Simulation summary

crystal & symmetry & case & theory & remark & result \\
\hline
α-quartz SiO2(0001) with 9.7 geminal silanols per nm² & - & ordered monolayer of the silanetriol C12H25F3O3Si (O-H* + R-Si(OH)3 → O-Si(OH)2R* + H2O, R = 12,12,12-trifluorododecyl), 4.87 molecules per nm², 1 per cell & rev-vdW-DF2 & not checked against measurements; the silanes aren't cross-linked; includes a rearrangement of the surface & reaction energy per molecule relative to the uncoated surface and gas-phase molecules (negative = favorable) -1.34 eV; ΔE_rxn per unit area (vs uncoated surface + gas, negative if exothermic) -6.5 eV/nm² \\
InGaZnO4 & P2/m & Li on Zn's site next to Sn on In's site, Ga and Zn ordered in rows, charge 0, on the In site with 6 O at 2.17 to 2.23 Å & r2SCAN & such values missed their lab check, which had only other elements & Zn 2p binding energy shift relative to defect-free bulk in the initial-state approximation (single atom 2.9 Å from the defect centre) -0.06 eV; Ga 2p binding energy shift relative to defect-free bulk in the initial-state approximation (single atom 4.1 Å from the defect centre) -0.25 eV; Ga 2p binding energy shift relative to defect-free bulk in the initial-state approximation (single atom 4.7 Å from the defect centre) -0.25 eV; Zn 2p binding energy shift relative to defect-free bulk in the initial-state approximation (single atom 4.7 Å from the defect centre) -0.22 eV \\